First-principles data

CuHf6Te2 (space group P-62m) was studied in SG4, where its enthalpy of formation equals -0.45 eV atom⁻¹.
Within rev-vdW-DF2, MnV2S4Se2 (space group P3m1) is found to have an enthalpy of formation of -0.81 eV atom⁻¹.
Within r²SCAN, Ni2PdHf3 (space group P4/mmm) is found to have an enthalpy of formation of -0.46 eV atom⁻¹.
Within PET-OMat-S+D3(BJ) (machine-learned potential), Mg2HgZn2S5 (space group I-4m2) is found to have an enthalpy of formation of -0.98 eV atom⁻¹.
Within r²SCAN, Hg3CaSTe3 (space group Amm2) is found to have an enthalpy of formation of -0.45 eV atom⁻¹.
K2ScTlCl6 (space group R3) was studied in PET-MAD-S 1.6+D3(BJ) (machine-learned potential), where its enthalpy of formation equals -2.20 eV atom⁻¹.
Within rev-vdW-DF2, Nb5Te2 (space group I4/mmm) is found to have an enthalpy of formation of -0.23 eV atom⁻¹.
CaNi3Si2 (space group P6/mmm) was studied in rMS-RPBEl, where its enthalpy of formation equals -0.55 eV atom⁻¹.